Simulation summary

1. orthorhombic WRuCu2Al6(010) (Amm2), t_film = 8.5 Å: HSE (remark: doubtful: it includes the strain energy of another functional's geometry) surface energy 1.44 J/m²
2. Sn7SiGe8 (P1): HSE calculated gap between filled and empty levels 0.033 eV